According to r²SCAN, Ga4Fe4Mn2ScGe2 [Immm] has a mass per unit volume of 7.39 g/cm3, an E_coh of 3.99 eV per atom and an electronic density of states at the Fermi level N(E_F) of 0.369 per eV per atom.